Computed values

[B2GP-PLYP-D3(BJ)//ωB97X-D3(BJ)] dissociative electron attachment to gas-phase In(SiH3)3 producing In(SiH3)2⁻ and SiH3 (remark: not checked against measurements): thermochemical threshold energy at 0 K = 0.64 eV
[transition-state theory on HSE06-D3(BJ)//r2SCAN+rVV10] Cl/α-cristobalite SiO2(101) at a coverage of 4.9 nm⁻², etch step (*O)3SiCl + HF(g) → (*O)3SiF + HCl(g) (HF replacing Cl), 1.63 nm² cell (remark: r2SCAN+rVV10 missed its lab check on barriers): log10 of the rate of crossing the barrier in s⁻¹ (from the gas at 1 Torr, per free site, 25 °C) = -17.5, log10 of the rate of crossing the barrier in s⁻¹ (from the gas at 1 Torr, per free site, 250 °C) = -8.9, log10 of the rate of crossing the barrier in s⁻¹ (from the gas at 1 Torr, per free site, 600 °C) = -4.3, log10 of the rate constant of crossing the barrier in s⁻¹ (from the adsorbed state, 25 °C) = -11.0
[RPBE ΔSCF on r2SCAN+rVV10 geometries] bare TiN(100) surface, surface Ti atom (bonded to 5 N, and to C of the adsorbate; 0.2 Å above the adsorbate-free surface's top heavy atom) beside intact adsorbed tricarbonyl(1,3-cyclohexadiene)ruthenium, coverage 0.86 per nm² (remark: its lab check passed, but had no case like this): core-level Ti 2p3/2 binding-energy shift (relative to the substrate's own line) = 0.00 eV
[ωB97M-V//r2SCAN+rVV10] fluorinated monoclinic HfO2(-111) surface at a F coverage of 18.3 nm⁻², reaction Hf(C2H5)2* + 2 F* → Hf vacancy + HfF2(C2H5)2(g) at a top Hf atom (originally bonded to already come out onto the surface, 6.3 Å from its site, and has 6 F), in a rebuilt form of the surface, 1.31 nm² cell (remark: not checked against measurements; the surface has many rebuilt forms, and lower ones may exist; the surface is metastable, as it has a lower form): desorption energy of the etch product = 2.96 eV
[PBE0-D3(BJ)/SMD//B3LYP-D4] aqueous-phase reaction of F⁻ with Si(OH)3-SiH3 (Si cluster model) that breaks the Si-Si bond, 4 further explicit waters, etchant at 1 mol/L, associative path (remark: this method missed its lab check; the change with temperature is unreliable): log10 of the Eyring rate per bond in s⁻¹ (80 °C, 1 mol/L of etchant) = 4.5
[DFT-LDA] HfO2 (polar orthorhombic Pca2₁) doped with Ca on 3.12% of the cation sublattice and charge-balanced by vacancies on 1.56% of O sites, (111) film at -2% biaxial strain, one quasi-random Hf31CaO63 cell, lowest unconstrained path found for polarization reversal in 32 formula units (remark: not checked against measurements): switching barrier = 29.1 meV per formula unit
[harmonic transition-state theory on RPBE//rev-vdW-DF2] the reaction Rh(acac)(CO)2* → Rh(CH3C(O)CHC(CH2)O)(CO)2* + H* on Rh(111) precovered with 3.8 NH per nm², 1.57 nm² cell, acac: acetylacetonate (remark: may be too fast, as any rise to the separated fragments isn't counted): log10 of the forward rate constant in s⁻¹ (200 °C) = 7.4, log10 of the forward rate constant in s⁻¹ (300 °C) = 8.3, log10 of the forward rate constant in s⁻¹ (400 °C) = 8.9, log10 of the reaction probability per collision from the gas (300 °C, if the layer doesn't block it) = -9.0
[r2SCAN meta-GGA] a-InGaZnO (In:Ga:Zn = 1:1:4), O atom (bonded to 1 In, 1 Ga and 2 Zn; 3.44 Å from the defect) at an O vacancy (charge +2; the missing O was bonded to 2 Ga and 1 Zn; nearest metals Zn at 2.6 Å, Ga at 3.0 Å, Zn at 3.1 Å, Ga at 3.1 Å and In at 3.1 Å) (remark: not checked against measurements; a learned potential made the glass; includes a lasting rearrangement of the glass; without the cell's charged background, about 0.2 eV higher per unit of positive charge; with the core hole its sign may differ): initial-state O 1s binding-energy shift (relative to its element's mean in the defect-free film) = 0.36 eV, initial-state O 1s binding-energy shift (relative to the same atom without the defect) = -0.18 eV
[PBE0-D3(BJ)//ωB97X-D3(BJ)] reaction H2CS(g) → HCS(g) + H(g) (remark: not checked against measurements): bond dissociation energy at 0 K = 3.79 eV
[HSE06 on r2SCAN geometries] amorphous InGaZnO4 of low density (5.24 g/cm³), In atom (bonded to 6 O at 2.09 to 2.63 Å), defect-free, quenched sample 4 (remark: such values missed their lab check, which had only other elements; a learned potential made the glass): quadrupole coupling C_Q of ¹¹⁵In = -125 MHz
[ωB97X-D3(BJ)] gaseous LaH2(NH2), name: amidodihydridolanthanum: La-H distance (center to ligand) = 2.160 Å, La-N distance = 2.268 Å, H-La-H angle = 119 degrees, H-La-N angle = 115 degrees
[r2SCAN + Boltzmann transport with a constant mean free path] D03 Mg3La, r2SCAN structure (remark: not checked against measurements): transverse orbital magnetoresistance Δρ/ρ (averaged over three axes, with field times mean free path at 100 T nm) = 0.45 %, transverse orbital magnetoresistance Δρ/ρ (averaged over three axes, with field times mean free path at 1000 T nm) = 22 %, longitudinal orbital magnetoresistance Δρ/ρ (averaged over three axes, with field times mean free path at 100 T nm) = 0.50 %, longitudinal orbital magnetoresistance Δρ/ρ (averaged over three axes, with field times mean free path at 1000 T nm) = 24 %